Computed values

With HSE06 (partly with r2SCAN force constants) + T-matrix and Boltzmann transport, we obtain for cadmium incorporated on the gallium sublattice in monoclinic Ga₂O₃ (octahedrally coordinated Ga site, q = -1, defect density 1e20 cm⁻³, without phonon-carrier scattering) (remark: the same calculation in r2SCAN missed its lab check on dopants that give free carriers; the defect's scattering is probably a little low) a defect contribution to the mean phonon scattering rate at 1.5 THz of 1.7 ns⁻¹, a defect contribution to the mean phonon scattering rate at 2 THz of 12 ns⁻¹, a defect contribution to the mean phonon scattering rate at 3 THz of 68 ns⁻¹, a defect contribution to the mean phonon scattering rate at 4 THz of 75 ns⁻¹ and a defect contribution to the mean phonon scattering rate at 6 THz of 63 ns⁻¹.
With PBEsol (partly with r2SCAN force constants) + T-matrix and Boltzmann transport, we obtain for the hydrogen interstitial in zincblende GaSb (charge state +1, free-carrier scattering neglected, defect concentration 1 × 10²⁰ cm⁻³) (remark: the same calculation in r2SCAN missed its lab check on dopants that give free carriers; the defect's scattering is probably a little low; the host's gap nearly or wholly closes in this functional; rough, as an atom is too loosely held to be harmonic) a defect contribution to the mean phonon scattering rate at 0.5 THz of 0.093 ns⁻¹, a defect contribution to the mean phonon scattering rate at 1 THz of 8.1 ns⁻¹, a defect contribution to the mean phonon scattering rate at 1.5 THz of 39 ns⁻¹, a defect contribution to the mean phonon scattering rate at 2 THz of 21 ns⁻¹ and a defect contribution to the mean phonon scattering rate at 3 THz of 3.2 ns⁻¹.
With r2SCAN + T-matrix and Boltzmann transport, we obtain for potassium incorporated on the zinc sublattice in B4 ZnO (charge state -1, free-carrier scattering neglected, defect concentration 1 × 10²⁰ cm⁻³) (remark: this method missed its lab check on dopants that give free carriers; the defect's scattering is probably a little low; the longest shear waves are probably too slow) a defect contribution to the mean phonon scattering rate at 0.5 THz of 0.11 ns⁻¹ and a defect contribution to the mean phonon scattering rate at 1 THz of 1.5 ns⁻¹.
Calculations on Co on B's site in BN in F-43m (neutral, 2 unpaired electrons, 1e20 defects/cm³) with HSE06 (partly with r2SCAN force constants) + T-matrix and Boltzmann transport (remark: the same calculation in r2SCAN missed its lab check; leaves out scattering by the defect's spin or reorientation; rough, as its electronic state depends on the k-points; the force constants are rough) yield a defect contribution to the mean phonon scattering rate at 3 THz of 2.6 ns⁻¹, a defect contribution to the mean phonon scattering rate at 4 THz of 15 ns⁻¹, a defect contribution to the mean phonon scattering rate at 6 THz of 640 ns⁻¹, a defect contribution to the mean phonon scattering rate at 8 THz of 230 ns⁻¹, a defect contribution to the mean phonon scattering rate at 12 THz of 180 ns⁻¹ and a defect contribution to the mean phonon scattering rate at 16 THz of 150 ns⁻¹.
Calculations on the iron interstitial in C in Fd-3m (charge state +2, free-carrier scattering neglected, defect concentration 1 × 10²⁰ cm⁻³) with r2SCAN + T-matrix and Boltzmann transport (remark: this method missed its lab check on dopants that give free carriers) yield a defect contribution to the mean phonon scattering rate at 4 THz of 13 ns⁻¹, a defect contribution to the mean phonon scattering rate at 6 THz of 780 ns⁻¹, a defect contribution to the mean phonon scattering rate at 8 THz of 200 ns⁻¹, a defect contribution to the mean phonon scattering rate at 12 THz of 350 ns⁻¹, a defect contribution to the mean phonon scattering rate at 16 THz of 220 ns⁻¹ and a defect contribution to the mean phonon scattering rate at 24 THz of 190 ns⁻¹.
With r2SCAN + T-matrix and Boltzmann transport, we obtain for the cobalt interstitial in diamond cubic Si in Fd-3m (defect conc. 1E20/cm3, q = +1, 2 unpaired e⁻, excl. free-carrier scattering) (remark: this method missed its lab check on dopants that give free carriers; leaves out scattering by the defect's spin or reorientation) a defect contribution to the mean phonon scattering rate at 1 THz of 0.13 ns⁻¹, a defect contribution to the mean phonon scattering rate at 1.5 THz of 0.86 ns⁻¹, a defect contribution to the mean phonon scattering rate at 2 THz of 3.9 ns⁻¹, a defect contribution to the mean phonon scattering rate at 3 THz of 76 ns⁻¹, a defect contribution to the mean phonon scattering rate at 4 THz of 100 ns⁻¹ and a defect contribution to the mean phonon scattering rate at 6 THz of 56 ns⁻¹.
Calculations on cobalt incorporated on the gallium sublattice in ZnInGaO₄ in R3m (ordered supercell, q = 0, 2 unpaired spins, defect density 1e20 cm⁻³) with HSE06 (partly with r2SCAN force constants) + T-matrix and Boltzmann transport (remark: the same calculation in r2SCAN missed its lab check; leaves out scattering by the defect's spin or reorientation; the real, disordered material conducts heat much less well) yield a defect contribution to the mean phonon scattering rate at 1.5 THz of 0.11 ns⁻¹ and a defect contribution to the mean phonon scattering rate at 2 THz of 0.28 ns⁻¹.
With HSE06 (partly with r2SCAN force constants) + T-matrix and Boltzmann transport, we obtain for lanthanum incorporated on the beryllium sublattice in wurtzite BeO (charge state +1, free-carrier scattering neglected, defect concentration 1 × 10²⁰ cm⁻³) (remark: the same calculation in r2SCAN missed its lab check on dopants that give free carriers; the defect's scattering is probably a little low) a defect contribution to the mean phonon scattering rate at 3 THz of 440 ns⁻¹, a defect contribution to the mean phonon scattering rate at 4 THz of 220 ns⁻¹, a defect contribution to the mean phonon scattering rate at 6 THz of 68 ns⁻¹, a defect contribution to the mean phonon scattering rate at 8 THz of 89 ns⁻¹, a defect contribution to the mean phonon scattering rate at 12 THz of 160 ns⁻¹ and a defect contribution to the mean phonon scattering rate at 16 THz of 190 ns⁻¹.
Calculations on Al on Zn's site in zinc-blende ZnSe in F-43m (charge +1, no free-carrier scattering, 1e20 defects/cm³) with PBEsol (partly with r2SCAN force constants) + T-matrix and Boltzmann transport (remark: the same calculation in r2SCAN missed its lab check on dopants that give free carriers; the defect's scattering is probably a little low) yield a defect contribution to the mean phonon scattering rate at 0.5 THz of 0.012 ns⁻¹, a defect contribution to the mean phonon scattering rate at 1 THz of 0.23 ns⁻¹, a defect contribution to the mean phonon scattering rate at 1.5 THz of 3.0 ns⁻¹, a defect contribution to the mean phonon scattering rate at 2 THz of 26 ns⁻¹ and a defect contribution to the mean phonon scattering rate at 3 THz of 36 ns⁻¹.
With r2SCAN + T-matrix and Boltzmann transport, we obtain for scandium incorporated on the carbon sublattice in 4H-SiC in P6₃mc (Sc_C(h) in 4H, charge state +3, 2 unpaired e⁻, off-center, interstitial–vacancy-pair-like, phonon scattering by free carriers omitted, N = 1×10^20 cm^-3) (remark: this method missed its lab check on dopants that give free carriers; the defect's scattering is probably a little low; leaves out scattering by the defect's spin or reorientation) a defect contribution to the mean phonon scattering rate at 2 THz of 1.1 ns⁻¹, a defect contribution to the mean phonon scattering rate at 3 THz of 9.0 ns⁻¹, a defect contribution to the mean phonon scattering rate at 4 THz of 100 ns⁻¹, a defect contribution to the mean phonon scattering rate at 6 THz of 150 ns⁻¹, a defect contribution to the mean phonon scattering rate at 8 THz of 220 ns⁻¹ and a defect contribution to the mean phonon scattering rate at 12 THz of 220 ns⁻¹.
Calculations on iron incorporated on the aluminum sublattice in α-Al₂O₃ (defect conc. 1E20/cm3, q = +1, 2 unpaired e⁻, excl. free-carrier scattering) with HSE06 (partly with r2SCAN force constants) + T-matrix and Boltzmann transport (remark: the same calculation in r2SCAN missed its lab check on dopants that give free carriers; the defect's scattering is probably a little low; leaves out scattering by the defect's spin or reorientation; the change in the bonds probably reaches beyond the atoms calculated) yield a defect contribution to the mean phonon scattering rate at 2 THz of 0.36 ns⁻¹, a defect contribution to the mean phonon scattering rate at 3 THz of 2.2 ns⁻¹, a defect contribution to the mean phonon scattering rate at 4 THz of 9.5 ns⁻¹, a defect contribution to the mean phonon scattering rate at 6 THz of 83 ns⁻¹, a defect contribution to the mean phonon scattering rate at 8 THz of 78 ns⁻¹ and a defect contribution to the mean phonon scattering rate at 12 THz of 77 ns⁻¹.
With HSE06 (partly with r2SCAN force constants) + T-matrix and Boltzmann transport, we obtain for tin incorporated on the zinc sublattice in zincblende ZnTe (uncharged, Sn shifted off its lattice site, akin to an interstitial next to a vacancy, 1E20 defects per cm³) (remark: the same calculation in r2SCAN missed its lab check) a defect contribution to the mean phonon scattering rate at 0.5 THz of 0.43 ns⁻¹, a defect contribution to the mean phonon scattering rate at 1 THz of 21 ns⁻¹, a defect contribution to the mean phonon scattering rate at 1.5 THz of 80 ns⁻¹ and a defect contribution to the mean phonon scattering rate at 2 THz of 72 ns⁻¹.